CaAg8Zn4 in I4/mmm, No. 139 by PBEsol => theoretical density 8.81 g/cc, energy relative to the most stable decomposition products -10 meV/atom, electronic DOS g(EF) 0.36 per eV per atom